Calculated properties

## SiO2/Si(111), Si atom (bonded to 4 O at 1.58 to 1.75 Å; 2.3 Å from the defect's centre; 2.5 Å into the amorphous SiO2 from the interface) at interstitial H (charge +1; 1.2 Å into the amorphous SiO2 from the interface) in a stack
HSE06 ΔSCF results
remark: atoms' shifts narrowly missed their lab check; one small model of the interface; a lower structure may be missing; the frozen core made Si's shifts 12% too large in test molecules; includes this model's interface dipole
ΔEB(Si 2p) referenced to the mean EB inside the Si without the defect: 4.91 eV

## Si-I, complex of a B substitutional and a Pt substitutional, charge +1, atom: Si with 1 Pt at 2.38 Å and 3 Si at 2.38 to 2.39 Å, 2.4 Å from the defect
PBEsol ΔSCF on r2SCAN geometries results
remark: such values missed their lab check; one k-point can split like atoms by about 0.3 eV; the frozen core may make Si's shifts 10 to 20% too large; less sure, as charge may have moved towards the hole
Si 2p binding energy shift with respect to the pristine bulk: 0.55 eV